Simulation summary

ScAgF$_4$ (No. 123) by SevenNet-0 (machine-learned potential) (remark: without LO-TO splitting) -> maximum zone-center phonon frequency (no LO-TO splitting) 439 cm⁻¹
CsNbS$_2$ (No. 187) by MACE-MPA-0+D3(BJ) (machine-learned potential) -> frequency of the lowest Γ-point optical mode (negative values denote imaginary frequencies) 69.79 cm⁻¹
MgCdTeS (No. 6), [001]–[010] shear strain: +5.4% by HSE06 (remark: without LO-TO splitting) -> maximum zone-center phonon frequency (no LO-TO splitting) 331 cm⁻¹
InGa$_4$PSb$_4$ (No. 160) by r2SCAN (remark: without LO-TO splitting) -> maximum zone-center phonon frequency (no LO-TO splitting) 315 cm⁻¹
Pt4S7Te (R3m) by HSE06 -> frequency of the lowest Γ-point optical mode (negative values denote imaginary frequencies) 86.41 cm⁻¹
Pd$_3$Ag (No. 12) by HSE06 -> DOS near E$_F$ (about ±0.4 eV) 0.853 states/eV per atom, ω$_{max}$(Γ) of the simulation cell 206.1 cm⁻¹
Nb$_5$WC$_3$ (No. 156) by MACE-MPA-0 (machine-learned potential) (remark: without LO-TO splitting) -> maximum zone-center phonon frequency (no LO-TO splitting) 562 cm⁻¹
Sr$_2$EuCaMg$_2$ (No. 139) by PBEsol (remark: not the ground state) -> stiffness matrix element C13 16.05 GPa, stiffness matrix element C33 22.97 GPa, stiffness matrix element C44 19.88 GPa, largest single-site spin moment (m$_{max}$) 6.976 μ_B, Voigt-Reuss-Hill Poisson ratio ν$_{VRH}$ 0.248, aggregate compressional wave velocity V$_P$ 3.330 km s⁻¹